At the rVV10 level, ZrSe₂Br₂ (space group C2/m) shows a bulk modulus of 26 GPa. According to DFT-PBEsol, Al₂Co (space group P4/mmm) has a bulk modulus of 132 GPa.